crystal  case  theory  remark  result
2H-WS<sub>2</sub> (P63/mmc) with a substitutional Os_W density of 7.7×10²⁰ cm⁻³ (4.17% of the W sublattice)  bulk, neutral dopants in a periodic supercell, pristine r2SCAN+rVV10 lattice constants, C2v site symmetry, SOC neglected  r2SCAN on r2SCAN+rVV10 geometries  not checked against measurements; the valence band edge is ill-defined  theoretical VBM-referenced mean energy of the in-gap impurity band (IB) 0.35 eV; theoretical minimum energy E<sub>min</sub> of the impurity-derived gap states (vs. VBM) 0.22 eV; theoretical upper edge of the in-gap impurity band relative to the VBM 0.43 eV; occupancy of the in-gap impurity band 100 %; proportion of the impurity-induced gap states residing on osmium 25 %; combined contribution of the sites adjacent to the Os dopant to the in-gap defect band 12 %
InGaZnO4 (R3m) with Pb on 25% of the Zn sites (3.1×10²¹ cm⁻³)  crystal with Ga and Zn in separate layers, periodic array of neutral dopants, at the undoped r2SCAN lattice, site symmetry m, no spin-orbit coupling  LAK on r2SCAN geometries  not checked against measurements; the host is distorted throughout the cell  theoretical VBM-referenced mean energy of the in-gap impurity band (IB) 1.60 eV; theoretical minimum energy E<sub>min</sub> of the impurity-derived gap states (vs. VBM) 0.83 eV; theoretical upper edge of the in-gap impurity band relative to the VBM 1.80 eV; occupancy of the in-gap impurity band 100 %; proportion of the impurity-induced gap states residing on lead 29 %; combined contribution of the sites adjacent to the Pb dopant to the in-gap defect band 54 %